| Compound | Space group | System | Theory | Calculated energy band gap [eV] |
|---|---|---|---|---|
| BaAlSiF | P4/nmm | (100) surface, 16.8 Å film | r²SCAN | 0.00 |
| Hf1 Nb2 Si2 | #127 | (100) face, 3.4 Å film | HSE06 | 0.00 |
| Ti2GaN MAX phase | - | (10-10) face, 12.9 Å film | PBEsol | 0.00 |
| Se1 Te1 Zr1 | #186 | two-dimensional crystal, 1 layer | HSE06+D3(BJ) | 0.37 |